Computed values

wurtzite CoO(0001) with 5.7 bridging OH per nm² (a model of native cobalt oxide), HfCl4 adsorbed on a full inhibitor layer of 3-hexyne (bound by hexyne + H* → C6H11*; 2.8 per nm²), less one molecule per cell,, 1.40 nm² periodic slab, gas held at 10 Pa
functional: transition-state theory on r2SCAN+rVV10
remark: not checked against measurements; with estimated vibrations
common logarithm of the fraction of sites occupied by the intact molecule at equilibrium at 250 °C, disregarding reactions: 0.0

amorphous HfO2 with 6.7 OH per nm², tetrakis(dimethylamido)hafnium adsorbed on a full inhibitor layer of phenylphosphonic acid (bound by PhPO3H2 + OH* → PC6H5O3* + H* + H2O; 3.3 per nm²), less one molecule per cell,, 1.19 nm² cell, gas at 10 Pa
functional: transition-state theory on r2SCAN+rVV10
remark: not checked against measurements; one patch of a glass that a learned potential made; with estimated vibrations
common logarithm of the fraction of sites occupied by the intact molecule at equilibrium at 250 °C, disregarding reactions: -7.2

clean W(110), bis(diethylamino)silane adsorbed on a full inhibitor layer of butanethiol (bound by BuSH → C4H9S* + ½ H2; 6.1 per nm²), less one molecule per cell,, 1.48 nm² periodic slab, gas held at 10 Pa
functional: transition-state theory on optB88-vdW//r2SCAN+rVV10
remark: not checked against measurements; the reference layer relaxed to a lower form; with estimated vibrations
common logarithm of the fraction of sites occupied by the intact molecule at equilibrium at 250 °C, disregarding reactions: -7.5

clean Ru(0001), triethylaluminium adsorbed on a full inhibitor layer of butanethiol (bound by BuSH → C4H9S* + ½ H2; 5.7 per nm²), 1.57 nm² periodic slab, gas held at 10 Pa
functional: transition-state theory on rev-vdW-DF2//r2SCAN+rVV10
remark: not checked against measurements; with estimated vibrations
common logarithm of the fraction of sites occupied by the intact molecule at equilibrium at 250 °C, disregarding reactions: -9.7

buckled-dimer p(2×2) phase of the clean (100) face of germanium, (tert-butyl)phosphine adsorbed, 1.28 nm² periodic slab, gas held at 10 Pa
functional: transition-state theory on HSE06-D3(BJ)//r2SCAN+rVV10
remark: not checked against measurements
common logarithm of the fraction of sites occupied by the intact molecule at equilibrium at 250 °C, disregarding reactions: 0.0

amorphous RuO2 film on Ru(0001) bearing 3.8 OH/nm² (model of the native oxide on Ru), tetrakis(dimethylamido)molybdenum adsorbed, 1.57 nm² periodic slab, gas held at 10 Pa
functional: transition-state theory on rev-vdW-DF2//r2SCAN+rVV10
remark: not checked against measurements; includes a change of the surface's moments; includes a rearrangement of the surface; its electronic state is in doubt; one patch of a glass that a learned potential made
common logarithm of the fraction of sites occupied by the intact molecule at equilibrium at 250 °C, disregarding reactions: 0.0

Mo(110)-(2×1)-O (0.5 ML, threefold hollow sites), HfCl4 adsorbed on a full inhibitor layer of (dimethylamino)trimethylsilane (bound by SiMe3(NMe2) → SiC3H9* + C2H6N*; 1.1 per nm²), less one molecule per cell,, 1.82 nm² periodic slab, gas held at 10 Pa
functional: transition-state theory on r2SCAN+rVV10
remark: not checked against measurements; with estimated vibrations
common logarithm of the fraction of sites occupied by the intact molecule at equilibrium at 250 °C, disregarding reactions: 0.0

bare TiN(100), Mo(CO)6 adsorbed on a full inhibitor layer of butylphosphonic acid (bound by BuPO3H2 → PC4H10O3* + ½ H2; 5.6 per nm²), 1.78 nm² cell, gas at 10 Pa
functional: transition-state theory on r2SCAN+rVV10
remark: not checked against measurements; with estimated vibrations
common logarithm of the fraction of sites occupied by the intact molecule at equilibrium at 250 °C, disregarding reactions: -10.3

amorphous SiO2 with 4.1 OH per 100 Å² of surface, Mo(CO)6 adsorbed on a full inhibitor layer of (dimethylamino)dimethyl(octyl)silane (bound by SiMe2(nOct)(NMe2) + H* → SiC10H23* + C2H7N; 2.8 per nm²), 1.45 nm² periodic slab, gas held at 10 Pa
functional: transition-state theory on optB88-vdW//r2SCAN+rVV10
remark: not checked against measurements; one patch of a glass that a learned potential made; the slab has a lower form; with estimated vibrations
common logarithm of the fraction of sites occupied by the intact molecule at equilibrium at 250 °C, disregarding reactions: -3.9

Si(100)-(2×1), with one H on each dimer atom, carrying the product of Si-H* + Ru(tmm)(CO)3 → Si-Ru(CO)3(tmm·H)*, H2 adsorbed, 1.18 nm² periodic slab, gas held at 10 Pa
functional: transition-state theory on HSE06-D3(BJ)//r2SCAN+rVV10
remark: not checked against measurements; the precursor's own reaction is doubtful
common logarithm of the fraction of sites occupied by the intact molecule at equilibrium at 250 °C, disregarding reactions: -7.0

bare Cu(111), Co(CO)3(NO) adsorbed on a full inhibitor layer of aniline (bound by aniline → C6H6N* + ½ H2; 5.4 per nm²), 1.48 nm² cell, gas at 10 Pa
functional: transition-state theory on rev-vdW-DF2//r2SCAN+rVV10
remark: not checked against measurements; with estimated vibrations
common logarithm of the fraction of sites occupied by the intact molecule at equilibrium at 250 °C, disregarding reactions: -11.2

amorphous MoO3 with 4.1 OH per nm² (a model of molybdenum's native oxide), HfCl4 adsorbed on a full inhibitor layer of bis(dimethylamino)dimethylsilane (bound by SiMe2(NMe2)2 + H* → SiC4H12N* + C2H7N; 2.0 per nm²), 1.46 nm² cell, gas at 10 Pa
functional: transition-state theory on rev-vdW-DF2//r2SCAN+rVV10
remark: not checked against measurements; one patch of a glass that a learned potential made; with estimated vibrations
common logarithm of the fraction of sites occupied by the intact molecule at equilibrium at 250 °C, disregarding reactions: -5.2

pristine C54-TiSi2(001), H2 adsorbed on a full inhibitor layer of 3-hexyne (bound by hexyne → C6H9* + H*; 2.6 per nm²), 1.57 nm² periodic slab, gas held at 10 Pa
functional: transition-state theory on r2SCAN+rVV10
remark: this method missed its lab check on layers' densities and losses; the slab has a lower form
common logarithm of the fraction of sites occupied by the intact molecule at equilibrium at 250 °C, disregarding reactions: -9.8

β-Si3N4(0001) with 6.0 OH and 6.0 NH per nm², carrying the product of O-H* + Ru(acac)2(CO)2 → O-Ru(acac)(CO)2* + Hacac, H2 adsorbed, 1.50 nm² periodic slab, gas held at 10 Pa
functional: transition-state theory on HSE06-D3(BJ)//r2SCAN+rVV10
remark: not checked against measurements; the precursor's own reaction is doubtful; the slab has a lower form
common logarithm of the fraction of sites occupied by the intact molecule at equilibrium at 250 °C, disregarding reactions: -6.6

amorphous Al2O3 with 7.2 OH per 100 Å² of surface, MoOF4 adsorbed on a full inhibitor layer of acetylacetone (enol) (bound by Hacac + OH* → C5H7O2* + H2O; 3.6 per nm²), less one molecule per cell,, 1.11 nm² periodic slab, gas held at 10 Pa
functional: transition-state theory on HSE06-D3(BJ)//r2SCAN+rVV10
remark: not checked against measurements; one patch of a glass that a learned potential made; the slab has a lower form; with estimated vibrations
common logarithm of the fraction of sites occupied by the intact molecule at equilibrium at 400 °C, disregarding reactions: -5.3

clean Co(0001), tricarbonyl(1,3-cyclohexadiene)ruthenium adsorbed, 0.84 nm² periodic slab, gas held at 10 Pa
functional: transition-state theory on rev-vdW-DF2//r2SCAN+rVV10
remark: this method missed its lab check on desorption
common logarithm of the fraction of sites occupied by the intact molecule at equilibrium at 250 °C, disregarding reactions: 0.0

clean Pt(111), MoCl5 adsorbed on a full inhibitor layer of butylphosphonic acid (bound by BuPO3H2 → PC4H10O3* + ½ H2; 4.8 per nm²), less one molecule per cell,, 1.67 nm² periodic slab, gas held at 10 Pa
functional: transition-state theory on r2SCAN+rVV10
remark: not checked against measurements; the reference layer relaxed to a lower form; with estimated vibrations
common logarithm of the fraction of sites occupied by the intact molecule at equilibrium at 400 °C, disregarding reactions: 0.0

amorphous TiO2 with 4.1 OH per nm², TiCl4 adsorbed on a full inhibitor layer of (dimethylamino)trimethylsilane (bound by SiMe3(NMe2) + H* → SiC3H9* + C2H7N; 3.4 per nm²), 1.46 nm² cell, gas at 10 Pa
functional: transition-state theory on ωB97M-V//r2SCAN+rVV10
remark: not checked against measurements; one patch of a glass that a learned potential made; with estimated vibrations
common logarithm of the fraction of sites occupied by the intact molecule at equilibrium at 250 °C, disregarding reactions: -2.1

rutile SnO2(110), hydroxylated (terminal OH: 4.7 nm⁻², bridging OH: 4.7 nm⁻²), Mo(CO)6 adsorbed, 1.29 nm² periodic slab, gas held at 10 Pa
functional: transition-state theory on HSE06-D3(BJ)//r2SCAN+rVV10
remark: not checked against measurements; sensitive to the slab's thickness
common logarithm of the fraction of sites occupied by the intact molecule at equilibrium at 250 °C, disregarding reactions: -8.6

AlN(0001), with NH2 on three in four of the top Al atoms and NH3 on the rest, carrying the product of N-H* + Ru(acac)2(CO)2 → N-Ru(acac)(CO)2* + Hacac, H2 adsorbed, 1.00 nm² cell, gas at 10 Pa
functional: transition-state theory on optB88-vdW//r2SCAN+rVV10
remark: not checked against measurements; the polar slab has an unscreened field; the precursor's own reaction is doubtful
common logarithm of the fraction of sites occupied by the intact molecule at equilibrium at 250 °C, disregarding reactions: -7.7

distorted cubic TaN(100), bare, HfCl4 adsorbed on a full inhibitor layer of bis(dimethylamino)dimethylsilane (bound by SiMe2(NMe2)2 → SiC4H12N* + C2H6N*; 1.3 per nm²), less one molecule per cell,, 1.54 nm² periodic slab, gas held at 10 Pa
functional: transition-state theory on r2SCAN+rVV10
remark: not checked against measurements; its electronic state is in doubt; the ideal slab's distortion is peculiar to this cell; with estimated vibrations
common logarithm of the fraction of sites occupied by the intact molecule at equilibrium at 250 °C, disregarding reactions: 0.0

amorphous Ta2O5 with 4.7 OH per 100 Å² of surface, H2O adsorbed on a full inhibitor layer of ethanol (bound by EtOH + OH* → C2H5O* + H2O; 4.7 per nm²), 1.27 nm² periodic slab, gas held at 10 Pa
functional: transition-state theory on HSE06-D3(BJ)//r2SCAN+rVV10
remark: r2SCAN+rVV10 missed its lab check on layers' densities and losses; one patch of a glass that a learned potential made; the slab has a lower form
common logarithm of the fraction of sites occupied by the intact molecule at equilibrium at 250 °C, disregarding reactions: -7.5

Cu2O(100) with 5.6 bridging OH per nm² (a model of copper's native oxide), carrying the product of O-H* + MoOF4 → O-MoOF3* + HF, H2 adsorbed, 1.43 nm² cell, gas at 10 Pa
functional: transition-state theory on r2SCAN+rVV10
remark: not checked against measurements; the precursor's own reaction is doubtful
common logarithm of the fraction of sites occupied by the intact molecule at equilibrium at 250 °C, disregarding reactions: -7.4

clean WC(0001) (W-terminated), HfCl4 adsorbed on a full inhibitor layer of aniline (bound by aniline → C6H6N* + ½ H2; 3.4 per nm²), less one molecule per cell,, 0.88 nm² periodic slab, gas held at 10 Pa
functional: transition-state theory on optB88-vdW//r2SCAN+rVV10
remark: not checked against measurements; the layer has a lower form; with estimated vibrations
common logarithm of the fraction of sites occupied by the intact molecule at equilibrium at 250 °C, disregarding reactions: 0.0